La₆CoRhC₈ in P1̄, no. 2; PBEsol; density: 6.738 g/cm³; mean distance to the nearest neighbour: 1.891 Å; lattice constant a: 5.718 Å; lattice constant b: 5.747 Å; lattice constant c: 8.587 Å; mean distance from Co to its 2 nearest neighbours: 1.807 Å
ZrSn₃S₅Se₃ in P3m1, no. 156, neutral vacancy on the S sublattice (site 1 of 5), 36-atom cell; HSE06+D3; mean outward shift of the defect site's first shell of neighbours: 0.076 Å; largest shift of a host atom: 0.629 Å
Cd₆STe₅ in P3m1, no. 156, substitutional Bi on the Te site (site 1 of 5), 1 in 15; PBEsol (remark: doubtful: the moment doesn't fit the electron count, so bands are partly filled on this k-mesh); net spin moment of the cell: 0.556 μB; largest spin moment on one atom: 0.117 μB
Sr₆MgAg, film, in (100) orientation,, about 9 Å thick ({110} on the underlying tetragonal axes); BEEF-vdW; density of states within about 0.2 eV of the Fermi level: 1.178 states/eV per atom
TaMoSiC₃ in P3m1, no. 156, substitutional B on the C site (next to 3 Mo and 1 Ta), 1 in 12; PBEsol; substitution energy: 0.5 eV
NpAsTe in P4/nmm, no. 129; r2SCAN; volume: 26 Å³ per atom
epsilon-Fe₅Al₈; BEEF-vdW; density of states within about 0.4 eV of the Fermi level: 0.519 states/eV per atom; spin polarisation near the Fermi level: -52.70 %; largest spin moment on one atom: 1.871 μB
UFe₆Ge₆ in P6/mmm, no. 191, substitutional Si on the Ge site (site 3 of 3), 5.56% Si; r2SCAN; density of states within about 0.4 eV of the Fermi level: 0.729 states/eV per atom; spin polarisation near the Fermi level: 3.27 %; net spin moment of the cell: 48.3 μB; largest spin moment on one atom: 2.563 μB
TeSe₃O₈ in Pm, no. 6; HSE06+D3 (remark: doubtful: the cell and its end members may not have kept one structure); energy of mixing from SeO2 and TeO2 in the Pmc21 structure: -0.147 meV/atom
HfScMn₄Al₈ in P4/mmm, no. 123; rVV10; magnetocrystalline anisotropy (positive for an easy axis): 0.008 meV/atom; magnetocrystalline anisotropy per volume (positive for an easy axis): 0.081 MJ/m³; orbital moment of the most magnetic element: 0.047 μB; energy of mixing from ScMn2Al4 and HfMn2Al4 in the I4/mmm structure: 3.107 meV/atom; Poisson's ratio (Hill average): 0.232; longitudinal speed of sound in a polycrystal: 6.479 km/s
Ca4N2BrI in R-3m; PET-MAD-S 1.6 (machine-learned potential); shear modulus (Hill average): 39.10 GPa; Young's modulus (Hill average): 94.95 GPa; elastic constant C11: 120.7 GPa; elastic constant C12: 35.32 GPa; elastic constant C13: 21.38 GPa; elastic constant C33: 104.1 GPa
In7PbO12 in P1, middle pair; r2SCAN+SOC (remark: doubtful: it includes the strain energy of another functional's geometry); interaction energy of the pair (negative for attraction): -0.474 eV
Ga₂BAs₂Sb in Imm2, no. 44; PBEsol; bulk modulus: 78 GPa
La₃Y₂ScTe₆ in P1̄, no. 2, substitutional S on the Te site (next to 3 La, 1 Sc and 2 Y), 1 in 18; HSE06; density of states within about 0.4 eV of the Fermi level: 0.481 states/eV per atom
Ta₂Pt₃S₂Se₈ in P1̄, no. 2, substitutional Sb on the Ta site, 1 in 4; SevenNet-0 (machine-learned potential) (remark: doubtful: it includes the strain energy of another functional's geometry); substitution energy: 1.4 eV
ZrCuSi₂ in P4/nmm, no. 129, (100) slab, 5.5 Å film; PBEsol; surface energy: 2.1 J/m²